Calculated properties

RuW$_2$Ta$_3$ in P4/mmm was studied in r2SCAN, where its mean Bader basin volume V$_{Bader}$ of Ta equals 14.2 Å^3, its mean Bader basin volume V$_{Bader}$ of W equals 18.6 Å^3 and its mean Bader basin volume V$_{Bader}$ of Ru equals 18.8 Å^3.